Calculated properties

A surface Ga atom (bonded to 4 O, and to O of the adsorbate; 1.6 Å below the adsorbate-free surface's top heavy atom) beside reacted H2O (split into OH (on Ga and In) and H (on O)) on clean amorphous InGaZnO4 (coverage 0.86 × 10¹⁴ cm⁻²) was studied in r2SCAN+rVV10 (remark: one small patch, and a learned potential made the glass; other products may be lower), where its shortest bond length Ga-O equals 1.85 Å, its longest bond length Ga-O equals 2.26 Å and its bond length Ga-O (to the adsorbate) equals 1.92 Å.